{"compound": "ordered Sc0.25Al0.75N", "space_group": "Pm", "system": "+1% (100) biaxial strain", "method": "vdW-DF2", "E(ε) − E(0) [meV/atom]": 2.384, "avg. in-plane stress (+ = tension) [GPa]": 3.270}
{"compound": "Ba2Sb2O5", "space_group": "P21/c", "method": "r2SCAN", "mean bond length at the Sb site for 4-fold coordination [angstrom]": 2.123}
{"compound": "Al2CuIrW2", "space_group": "F222", "method": "LDA", "average DOS within approximately ±0.2 eV of the Fermi level [states/eV per atom]": 0.395}
{"compound": "KBiSSe", "space_group": "R3m", "method": "PET-OMAD-S (machine-learned potential)", "arithmetic mean of the Voigt and Reuss shear moduli [GPa]": 22.23, "Young's modulus E in the Hill approximation [GPa]": 55.36, "elastic constant C11 [GPa]": 70.03, "elastic constant C12 [GPa]": 18.83, "elastic constant C13 [GPa]": 22.57, "elastic constant C33 [GPa]": 58.71}